{"compound": "BiCuCaBaO5", "space_group": "P4mm, #99", "system": "K_Ca defect, 1-in-4 replacement", "method": "r2SCAN meta-GGA", "remark": "doubtful", "net μ_spin per cell [Bohr magnetons]": 0.836}
{"compound": "InAg2Zr", "space_group": "Fm-3m, #225", "system": "neutral Va_Zr defect, relative to the pure elements, supercell of 32 atoms", "method": "r2SCAN-L", "remark": "doubtful: it includes the strain energy of another functional's geometry", "E_f [eV]": 0.05}
{"compound": "Hf2TiCrC4", "space_group": "C2/m", "system": "(010) surface, 7.8 Å film", "method": "GGA-PBEsol", "avg. NN distance r_NN [Å]": 2.025, "slab thickness d between the centres of the outermost atoms [Å]": 6.259, "minimum nearest-neighbour distance [Å]": 1.876}
{"compound": "Cd5SSeTe3", "space_group": "R3m", "system": "(11-20) surface, 8.9 Å film", "method": "HSE06 hybrid DFT", "ionisation energy [eV]": 6.00}
{"compound": "NiTi2", "space_group": "Fd-3m, #227", "system": "Bi_Ti defect (14-fold site), 1-in-16 replacement", "method": "GGA-PBEsol", "average DOS within approximately ±0.4 eV of the Fermi level [states/eV per atom]": 1.366}
{"compound": "CrInBaF6", "space_group": "P3m1, #156", "system": "neutral Va_Cr defect, 54-atom simulation cell", "method": "DD-r2SCANH", "remark": "doubtful: the run may have ended in a false, metastable or unconverged electronic or spin state", "theoretical widest DOS gap near the Fermi level E_F [eV]": 3.096, "theoretical HOMO-LUMO energy gap ΔE_HL [eV]": 3.096, "net μ_spin per cell [Bohr magnetons]": 14}
{"compound": "Ag2CuNi4Co5", "space_group": "Cm, #8", "method": "GGA-PBEsol", "mass density [g/cm³]": 9.662, "avg. NN distance r_NN [Å]": 2.426, "unit-cell edge length a [Å]": 9.426, "b lattice parameter [Å]": 2.546, "unit-cell edge length c [Å]": 12.04, "conventional-cell β [degrees]": 105.8}
{"compound": "AlNaP2Se6", "space_group": "C2, #5", "system": "2D slab, 3-layer slab", "method": "r2SCAN+rVV10", "EA [eV]": 3.91}
{"compound": "CoRu5Nb2Ta2", "space_group": "Cm, #8", "method": "PET-OMat-S (machine-learned potential)", "formation energy from the elements [eV atom⁻¹]": -0.23}
{"compound": "InGeTe2(11-20)", "space_group": "R-3m, #166", "system": "6.4 Å thick film", "method": "GGA-PBEsol", "vacuum work function [eV]": 4.63}
{"compound": "RhWV2", "space_group": "P4/mmm, #123", "system": "Co_Rh defect, 1-in-8 replacement", "method": "GGA-PBEsol", "average DOS within approximately ±0.4 eV of the Fermi level [states/eV per atom]": 1.038, "spin polarisation in the vicinity of the Fermi level [%]": 1.28, "net μ_spin per cell [Bohr magnetons]": 1.545, "largest local magnetic moment (spin contribution) [Bohr magnetons]": 1.196}
{"compound": "LiNaB12C2", "space_group": "Pm, #6", "method": "HSE12s", "effective mass of electrons [mₑ]": 0.31}
{"compound": "Mo3Nb2S7Se3", "space_group": "Cm, #8", "system": "neutral Nb_Mo defect (next to 3 S and 3 Se), relative to the pure elements, supercell of 45 atoms", "method": "HSE06+D3(BJ)", "remark": "doubtful: it includes the strain energy of another functional's geometry", "E_f [eV]": -0.71}
{"compound": "BaIn2Po4", "space_group": "I422", "method": "GGA-PBEsol", "cell volume per atom [Å^3/atom]": 38.2}
{"compound": "LiZrRhPb", "space_group": "F-43m", "system": "Sb substituting for Pb, 1 in 8", "method": "r2SCAN meta-GGA", "unit-cell edge length a [Å]": 6.520, "⟨d⟩ from the doped site to its 8 NNs [Å]": 2.778, "ΔV_atom/V_atom [%]": -0.205}
{"compound": "Cd2Sr3P4", "space_group": "C2/m, #12", "system": "C_P defect (8-fold site), 1-in-16 replacement", "method": "r2SCAN+D3(BJ)-ATM", "remark": "doubtful: it includes the strain energy of another functional's geometry", "substitutional energy [eV]": 3.70}